| Compound | System | Functional | Result |
|---|---|---|---|
| polar orthorhombic (Pca21) Hf<sub>0.5</sub>Zr<sub>0.5</sub>O<sub>2</sub> with Mg on 3.12% of the cation sites and compensating vacancies on 1.56% of the O sites | ε<sub>xx</sub> = ε<sub>yy</sub> = +1% referred to the polar phase's (111) plane, this phase's own lowest-energy orientation, one SQS realization, Zr<sub>16</sub>Hf<sub>15</sub>MgO<sub>63</sub> | r2SCAN+rVV10 | mean Bader charge of Mg 1.77 e; mean Bader charge of Hf 2.73 e; mean Bader charge of Zr 2.69 e; mean Bader charge of O -1.36 e |
| polar orthorhombic (Pca21) HfO<sub>2</sub> with Mg on 3.12% of the cation sites and compensating vacancies on 1.56% of the O sites | (001) growth plane, -3% biaxial strain, disorder represented by a single quasi-random Hf<sub>31</sub>MgO<sub>63</sub> supercell | r2SCAN+rVV10 | mean Bader charge of Mg 1.76 e; mean Bader charge of Hf 2.72 e; mean Bader charge of O -1.36 e |